Simulation summary

CoH in Fm-3m
functional: r2SCAN meta-GGA
crystallographic density Dx: 7.42 g/cm^3
cohesive energy: 3.45 eV/atom

lithium yttrium fluoride LiYF4 in No. 88
functional: r2SCAN meta-GGA
net spin moment: 0.00 μB/atom

Na8ZnMn2O3F8 in No. 156
functional: r2SCAN+U
volume per atom: 12.4 Å3/atom

CaZn2O3 in Pmn21
functional: r2SCAN meta-GGA
theoretical VBM–CBM gap: 2.21 eV

GeS3 in C2
functional: r2SCAN+rVV10
volume per atom: 24.4 Å3/atom

Sr-Sn compound SrSn6 in No. 166
functional: r2SCAN+rVV10
shear modulus: 26 GPa
Young's modulus of elasticity: 65 GPa

actinium nickel manganese oxide Ac2NiMnO6 in No. 148
functional: r2SCAN+U fit to orders, Monte Carlo
Curie point from a fit to magnetic orderings: 333 K

magnesium tantalum nitride Mg3Ta2N4 in No. 8
functional: r2SCAN meta-GGA
E_f: -1.17 eV/atom

VTeF in No. 36
functional: r2SCAN+rVV10
maximum magnetic moment on an individual atom: 2.51 μ_B
μ0M: 0.16 T
absolute spin polarisation at the Fermi level: 67 %
ferromagnetic stabilization energy relative to the lowest competing magnetic order: -18 meV per magnetic atom

niobium vanadium arsenide NbV2As3 in No. 187
functional: r2SCAN meta-GGA
shear modulus: 85 GPa
Young's modulus of elasticity: 207 GPa

Y2RhSi2 in C2/m
functional: r2SCAN meta-GGA
crystallographic density Dx: 5.69 g/cm^3
decomposition energy ΔEd (compound minus competing phases): 3 meV/atom
cohesive energy: 5.63 eV/atom
total density of states (TDOS) at EF: 0.59 per eV per atom

scandium rhodium oxide Sc2RhO5 in No. 15
functional: r2SCAN meta-GGA
net spin moment: 0.00 μB/atom